Calculated properties

Formula	Space group	Functional	Magnetic moment [μB per atom]
VTlCsCl6	#5	r2SCAN+U+rVV10	0.11
CoCaP2O7	#14	r2SCAN+U	0.00
Rb4La3USe8	R-3m	r2SCAN+rVV10	0.00
Pa3Pu2O9	I-4m2	r2SCAN	0.93
IrCuBiO6	#7	r2SCAN+U	0.00
Co5LaSi3	#63	r2SCAN	0.00
Cu3LiCs2F12	#166	r2SCAN	0.00
Ni3CoY2Si4	#115	r2SCAN	0.00
Ti5Co6Ni	Immm	r2SCAN	0.46
Al12NiMn	#38	r2SCAN	0.00
BaCo(SeO4)2	R-3	r2SCAN+U	0.25
rubidium tetrachloroferrate(III)	#62	r2SCAN+U+rVV10	0.00
RuHfSr2O6	#225	r2SCAN	0.20
K2Zn3AlF12	R-3m	r2SCAN	0.05
Ga2La5Te	#140	r2SCAN	0.16
C18H12N2NiO4	#12	r2SCAN+rVV10	0.00